r²SCAN+D3(BJ) run on Sn2S3Te (P3m1) finished: volume = 25 Å^3/atom
PBEsol run on Y4SeO2 (R-3m) finished: volume = 19 Å^3/atom
MACE-MPA-0 (machine-learned potential) run on Ge7C (P-43m) finished: volume = 20 Å^3/atom
r2SCAN run on MgPb3Sn2S6 (P3m1), -1% biaxial strain in the (0001) plane finished: volume = 24 Å^3/atom